First-principles data

* InBP2 (P3m1), (11-20) surface, 5.4 Å film: PBEsol computed min. direct gap 0.213 eV
* Cl2 Ni3 O10 Se4 (C2/m), substitutional Bi impurity at the Se site, 1 of 8 replaced: r2SCAN (remark: not the ground state) lattice parameter along the a axis 7.455 Å, cell parameter along the b axis 13.75 Å, c-axis length 5.618 Å, average nearest-neighbor distance at the 3-coordinate dopant site 2.117 Å, ΔV_atom/V_atom 0.040 %
* Al6 Cu1 Ni1 Pt2 (P3m1): EAM (force field) (remark: without LO-TO splitting) maximum zone-center phonon frequency (no LO-TO splitting) 344 cm-1
* HfTiS4 (C2/m), sheet, 1 layer: r²SCAN+rVV10 E_vac − E_CBM 5.7 eV
* Lu1 O6 Sc1 Y2 (P2₁/c): PBEsol θD from elastic constants 503.0 K
* Al3 Ta4 (P6/mmm), substitutional Hf impurity at the Ta site (8-fold site), 1 of 16 replaced: HSEsol average DOS within approximately ±0.4 eV of the Fermi level 0.551 states/eV per atom
* As2 Nb1 Si2 Zr1 (P4mm): HSE06 average DOS within approximately ±0.4 eV of the Fermi level 0.219 states/eV per atom
* Ni4 Pt3 (Immm), (010) facet, 5.4 Å slab: r2SCAN workfunction 5.0 eV
* SnPbGe5Se5Te2 (Imm2): r2SCAN computed band gap 0.2 eV
* In3 Mg1 Y4 (I4/mmm), (100) facet, 5.2 Å slab: N12 (remark: doubtful: it includes the strain energy of another functional's geometry) surface energy σ 1.2 J/m2
* Ga3 Mg1 Ni4 (R3̄m): LDA average DOS within approximately ±0.2 eV of the Fermi level 0.437 states/eV per atom
* C1 Ir1 V2 (P6₃/mmc), (112̄0) facet, 4.2 Å slab: HSE06 workfunction 4.0 eV
* Ag2 Ca1 Ga2 (P4/nmm), (100) facet, 6.4 Å slab: GAM workfunction 3.5 eV
* Al3 Co2 Ni1 (P4/mmm): LDA average DOS within approximately ±0.4 eV of the Fermi level 0.557 states/eV per atom
* ScMn2Al5 (I4/mmm), (100) surface, 9.8 Å film: r2SCAN workfunction 4.3 eV
* Co4 Pt5 Zn1 (P4/mmm), (110) facet, 5.7 Å slab: HSE06 computed band gap 0.0 eV
* At6 Fr2 Li1 Y1 (I4/mmm), substitutional Br impurity at the At site, 1 of 18 replaced: CAM-B3LYP computed largest Eg near the Fermi energy 6.020 eV, computed HOMO-LUMO gap 6.020 eV
* In1 N8 Sc4 Y3 (P4̄m2), neutral missing Sc atom (site 1 of 3), calculated in a cell of 32 atoms: r2SCAN (remark: doubtful: the moment doesn't fit the electron count, so bands are partly filled on this k-mesh) total spin moment per cell 2.756 Bohr magnetons, largest local magnetic moment (spin contribution) 0.331 Bohr magnetons
* Ba4N2HBr (R-3m): PBEsol computed largest Eg near the Fermi energy 0.964 eV, computed HOMO-LUMO gap 0.964 eV
* Ag2 Pd3 Sn1 (P2/m): r2SCAN lattice parameter along the a axis 4.713 Å, cell parameter along the b axis 6.001 Å, c-axis length 7.131 Å, mass density 10.95 g cm⁻³, average nearest-neighbor distance 2.754 Å, β angle of the conventional unit cell 100.5 deg
* As2 Ge1 In7 N6 (P1), intermediate defect pair: HSE03 (remark: doubtful: it includes the strain energy of another functional's geometry) pairwise interaction energy ΔE_int (positive = repulsive) 0.164 eV
* Nb1 O1 Zr3 (R3̄m), substitutional N impurity at the O site, 1 of 7 replaced: GAM (remark: doubtful: it includes the strain energy of another functional's geometry) energy of substitution 1.9 eV
* Hf6C5 (R-3m), neutral Hf vacancy (site 1 of 3), 33-atom cell: r2SCAN mean radial displacement of the defect's first coordination shell (positive outward) 0.008 Å, max. displacement of host atoms 0.296 Å
* Hf1 Te1 (P4/nmm), substitutional Mo impurity at the Hf site, 1 of 16 replaced: rVV10 energy of substitution 1.7 eV